Compound & Space group & Theory & Formation energy [eV per atom] \\
\hline
orthorhombic MgAl$_5$ & Amm2 & DFT-r2SCAN & 0.1 \\